r²SCAN+rVV10 run on normal spinel MgIn2S4 finished: depth of the self-trapped hole's level = 0.45 eV, hole self-trapping energy = 0.07 eV
r²SCAN+rVV10 run on Ba2Mg2Al15 (space group R-3m), (10-11) surface finished: surface energy = 0.9 J/m²
r2SCAN meta-GGA run on rhombohedral Ba2NdSbO6 (space group R-3) (remark: 4f moments left out) finished: net moment = 0.0 μB per atom
r2SCAN meta-GGA run on Ag2HgGeTe2S2 (space group C2), (110) surface (remark: perhaps lowered by a distortion) finished: surface energy = 0.3 J/m²